Simulation summary

[r²SCAN] Ba2SbTe5 (I4mm), As substituting for Sb, 1 in 4 (remark: doubtful): substitution energy E_sub = 0.4 eV
[r2SCAN+SOC] hexagonal CuAuBa (P6̄m2, #187), Ag at the Au position, on 1 of 8 sublattice sites (remark: doubtful: it includes the strain energy of another functional's geometry): substitution energy E_sub = 1.0 eV
[BEEF-vdW] rhombohedral Sb₂Se₂Te (R3̄m, #166), P at the Sb position, on 1 of 14 sublattice sites: substitution energy E_sub = 0.6 eV
[DFT-LDA] tetragonal PdPt₉Ti₂ (P4/mmm, #123), Cu at the Pt position (site 3 of 4), on 1 of 18 sublattice sites (remark: doubtful: it includes the strain energy of another functional's geometry): substitution energy E_sub = 0.5 eV
[r2SCAN+rVV10+SOC] Ta2W3Mo2 (C2/m), Ti substituting for Ta, 1 in 8: substitution energy E_sub = 0.2 eV
[HSE] nickel(II) orthosilicate spinel, Na at the Ni position, on 1 of 16 sublattice sites (remark: doubtful: it includes the strain energy of another functional's geometry): substitution energy E_sub = 2.1 eV
[PET-OMAD-S (machine-learned potential)] orthorhombic Cu₂LaSb₂ (Cmme, #67), Pb at the Sb position (5-fold site), on 1 of 12 sublattice sites: substitution energy E_sub = 0.6 eV
[GGA-PBEsol] NaCl-type gallium(II) telluride, Pb at the Ga position, on 1 of 27 sublattice sites: substitution energy E_sub = 0.3 eV